We ran r²SCAN on HSE06 geometries on a C substitutional on O (C_O) in MgO (charge 0, spin 1, about D3d symmetry, nucleus: Mg with 5 O at 2.04 to 2.14 Å and 1 C at 2.18 Å, 2.18 Å from the atom with the most spin, mean of 6 alike) (remark: the isotropic part lacks core polarization) and found that its isotropic ²⁵Mg hyperfine coupling a is -3.42 MHz and its axial ²⁵Mg hyperfine coupling b (A∥ = a + 2b) is -1.01 MHz.